Relaxed structures from a DFT study of the aqueous cleavage of the Al-O bond of Al(OH)2(H2O)-OSi(OH)3 (a cluster model of a silicate of Al) by HCl; 3 further explicit waters, its parts already together

They can include metastable forms and fragments. Learned potentials proposed many of the starting structures.

The reactants' complex (1 Al, 1 Cl, 14 H, 10 O and 1 Si atoms, singlet), relaxed in B3LYP-D4 in a continuum of water:
27
pbc="F F F"
O 0.693 -0.803 -3.298
Si -0.246 -0.129 -2.125
O -1.7 -0.82 -2.42
O -0.299 1.524 -2.34
O 0.282 -0.317 -0.64
Al 0.712 0.491 0.906
O 0.523 -1.215 1.826
O 1.199 1.247 2.458
O -1.185 0.954 1.224
Cl -3.507 -0.7 0.105
O 2.633 0.081 0.475
O -1.39 -2.824 1.006
O 0.939 2.221 -0.077
H 1.605 -0.486 -3.376
H -2.343 -0.792 -1.671
H -0.489 1.905 -3.21
H 0.482 -1.178 2.794
H 1.677 2.084 2.411
H -1.931 0.398 0.871
H -1.416 1.198 2.134
H -2.106 -2.225 0.683
H 3.236 -0.037 1.227
H 2.788 -0.664 -0.128
H -1.102 -3.315 0.22
H -0.2 -1.844 1.515
H 0.488 2.221 -0.96
H 0.659 3.025 0.387
